According to rev-vdW-DF2, a (1 0 0)-oriented surface of Ca2Ni2Zn (Immm) (8.2 Å thick) has a density of states within about 0.2 eV of the Fermi energy of 0.573 states/eV per atom.
According to PBEsol, a (1 1 0)-oriented surface of Ni2CuSb (Fm-3m) (4.2 Å thick) has a density of states within about 0.2 eV of the Fermi energy of 0.876 states/eV per atom.
According to r²SCAN+SOC, Hf3Si2 (P4/mbm) has a density of states within about 0.2 eV of the Fermi energy of 0.631 states/eV per atom.
At the mBEEF level, the (100) surface of ScAlGe (Cmcm) (3.9 Å film) shows a density of states within about 0.2 eV of the Fermi energy of 0.541 states/eV per atom.
At the HSE12s level, Ag8Ga (I4/mmm) shows a density of states within about 0.2 eV of the Fermi energy of 0.229 states/eV per atom.
According to r²SCAN, a (1 1 0)-oriented surface of Ta5W4Al (P4/mmm) (6.9 Å thick) (remark: doubtful) has a density of states within about 0.2 eV of the Fermi energy of 0.857 states/eV per atom.
At the LDA level, the (001) surface of Ti5C4O (Immm) (15.2 Å film) shows a density of states within about 0.2 eV of the Fermi energy of 0.285 states/eV per atom.
According to PBEsol, the (010) surface of Sr2Cu (C2/m) (6.4 Å film) (remark: doubtful) has a density of states within about 0.2 eV of the Fermi energy of 0.741 states/eV per atom.
At the OFR2 level, RuCo4Ni2 (I4mm) shows a density of states within about 0.2 eV of the Fermi energy of 1.173 states/eV per atom, a degree of spin polarisation around EF of -52.26 % and a maximum site-projected spin moment of 1.756 μB.
At the MS1 level, the (110) surface of La4HfAs5 (I4) (13.3 Å film) shows a density of states within about 0.2 eV of the Fermi energy of 0.251 states/eV per atom.
According to PBEsol, a (1 0 0)-oriented surface of Sc2Si3 (Fdd2) (6.7 Å thick) has a density of states within about 0.2 eV of the Fermi energy of 0.519 states/eV per atom.
According to PBEsol, a (0 0 1)-oriented surface of Au2Cu3Al2 (C2/m) (6.3 Å thick) has a density of states within about 0.2 eV of the Fermi energy of 0.438 states/eV per atom.
At the LDA level, a (1 0 1)-oriented surface of Ca5Zn4Ga (P4/mmm) (10.6 Å thick) shows a density of states within about 0.2 eV of the Fermi energy of 0.606 states/eV per atom.
At the PBEsol level, a (11-20)-oriented surface of SrPdP (P-6m2) (6.1 Å thick) shows a density of states within about 0.2 eV of the Fermi energy of 1.023 states/eV per atom.
According to optB88-vdW, a (10-10)-oriented surface of Sc3Pt2Ga3 (P-62m) (6.1 Å thick) (remark: doubtful) has a density of states within about 0.2 eV of the Fermi energy of 0.747 states/eV per atom.
According to v2-sregTM, Ni5SiSe2 (I4/mmm) has a density of states within about 0.2 eV of the Fermi energy of 0.547 states/eV per atom.